rutile tin(IV) oxide in P4_2/mnm, no. 136, Ta_{Sn}, charge +1, atom: Sn with 6 O at 2.04 to 2.12 Å, 3.2 Å from the defect | r²SCAN ΔSCF (remark: such values missed their lab check, which had only other elements) | core-level Sn 3d binding-energy shift (relative to the perfect crystal): 0.52 eV | initial-state part of the Sn 3d shift (relative to the perfect crystal): 0.55 eV | final-state (screening) part of the Sn 3d shift (relative to the perfect crystal): -0.03 eV
Si4O5N2 in the amorphous state, reaction Si-N + HF → Si-F + H-N of one molecule with one Si-N bond, at one 1.62 Å bond picked for a low transition state, with the attacked Si bonded to 3 N and 1 O, and the leaving N to 2 Si at an angle of 142° to the bond | r²SCAN+rVV10 (remark: this method missed its lab check on reaction energies; a learned potential made the glass; the attacked bond doesn't fully break) | free energy of reaction (each gas at 1 bar, 25 °C): -1.52 eV | free energy of reaction (each gas at 1 bar, 400 °C): -0.92 eV | free energy of reaction (each gas at 1 bar, 900 °C): -0.14 eV
diamond cubic Si in Fd-3m, interstitial Y, net spin 0 μB at charge +3 and 1 μB at charge +2 | DFT-HSE06 | transition level above valence band (+3/+2): 0.26 eV | transition level below conduction band (+3/+2): 0.88 eV
CCHCHCHCC adsorbed on the Mo (321) facet | optB88-vdW//rev-vdW-DF2 (remark: the same calculation in rev-vdW-DF2 missed its lab check) | formation energy (against CH4(g) and H2(g)): 4.61 eV
polar orthorhombic (Pca21) HfO2 with Sr on 3.12% of the cation sites and compensating vacancies on 1.56% of the O sites, (001) film at +3% biaxial strain, one quasi-random Hf31SrO63 cell | r²SCAN+rVV10 | effective coordination number of Sr: 6.4 | mean bond length of Sr: 2.471 Å | effective coordination number of Hf: 6.3 | mean bond length of Hf: 2.137 Å | effective coordination number of O: 3.2 | mean bond length of O: 2.141 Å
gas-phase ion-pair formation e⁻ + ZrCl3(OPh) → ZrCl3⁺ + OPh⁻ + e⁻ | r²SCAN-D4//ωB97X-D3(BJ) (remark: not checked against measurements) | thermochemical threshold energy at 0 K: 9.71 eV
gaseous TaF | r²SCAN-D4//PBE0-D3(BJ) (remark: spin-orbit coupling is treated only roughly; the program warned about an electronic state) | energy of the quintet relative to the triplet: 7.7 kJ/mol | energy of the broken-symmetry singlet relative to the triplet: -0.8 kJ/mol
gaseous WOCl4, from the crystal with space group I4, 1 formula unit per primitive cell | rev-vdW-DF2 | dipole moment: 0.76 D | lowest harmonic wavenumber: 41 cm-1